Computed values

V_O near the a-Al2O3/β-Ga2O3(-201) interface (1.4 Å from interface 1 on the amorphous Al2O3 side) was studied in DFT-r2SCAN (remark: one site in one model; shallow levels aren't counted; a lower structure may be missing), where its stable charge with the Fermi level at the VBM of β-Ga2O3 equals 2 e and its stable charge with the Fermi level at the CBM of β-Ga2O3 equals 0.00 e. V_O near the a-SiO2/β-Ga2O3(010) interface (interface 1, depth 4.3 Å into a-SiO2, 2 silicon neighbors) was studied in TASK (remark: one site in one model; shallow levels aren't counted; a nearby site is lower; a lower state of another sort isn't counted), where its stable charge with the Fermi level at the VBM of β-Ga2O3 equals 2 e and its stable charge with the Fermi level at the CBM of β-Ga2O3 equals 0.00 e.